Computed values

- NaYS₂ (101̄1) (R3̄m)/YCuS₂ (001) (Pnma), fit 2: r2SCAN+rVV10 work of separation 0.496 J/m², shortest distance across 2.25 Å, interface dipole -0.707 eV
- WSe₂ (0001) (P6₃/mmc)/Ar (111) (Fm3̄m): r2SCAN+rVV10 work of separation 0.148 J/m², shortest distance across 3.85 Å, interface dipole 0.0720 eV